DFT results

zinc-blende GaAs [F-43m], Cu on Ga's site next to Sn on Ga's site by HSE06 → M_tot (q = 0) 1 μB, M_tot (q = -1) 0 μB
ferroelectric orthorhombic HfO2, fluorine–magnesium complex (F_O–Mg_Hf) by HSE06 (remark: the host may rearrange around F_O–Mg_Hf(+1)) → M_tot (q = +1) 0 μB
4H-SiC, sulfur–nitrogen complex (S_C–N_i) by HSE06 → M_tot (q = +1) 0 μB, M_tot (q = -1) 0 μB
β-Si3N4 [P6_3/m], aluminum–silicon complex (Al_Si–Si_N) by HSE06 → M_tot (q = +2) 0 μB, M_tot (q = 0) 0 μB, M_tot (q = -2) 0 μB
c-Si, gold–sulfur complex (Au_Si–S_Si) by HSE06 → M_tot (q = 0) 1 μB, M_tot (q = -1) 0 μB
HfSiO4 [I4_1/amd], silicon–titanium complex (Si_Hf–Ti_Hf) by HSE06 (remark: Si_Hf–Ti_Hf(-4) may not be converged) → M_tot (q = -4) 2 μB
wurtzite GaN, carbon–hydrogen complex (C_Ga–H_i) by HSE06 → M_tot (q = +2) 0 μB, M_tot (q = 0) 0 μB
ZnGaInO4 [P2/m], tin–fluorine complex (Sn_In–F_i), long-range-ordered alloy by HSE06 (remark: Sn_In–F_i(+1) is lower with its parts further apart; the host may rearrange around Sn_In–F_i(+1); Sn_In–F_i can rearrange into a lower defect) → M_tot (q = +1) 1 μB